Simulation summary

a mean-field microkinetic model on optB88-vdW//rev-vdW-DF2 (worse than guessing on published processes) predicts that thermal ALD of Co on Co(0001) from CoCp(CO)2, then H2O2 (doses: 10 Pa for 2 s then 100 Pa for 10 s, with 5 s purges) (remark: this model missed its lab check; the model has no sink for the precursor's carbon, so any that stays limits growth; no growth of Co, with solid C favoured; that may be false, as this functional puts deposition too far uphill) has a net GPC (Co, 100 °C) of 0.00 atoms/nm² and a net GPC (Co, 200 °C) of 0.00 atoms/nm².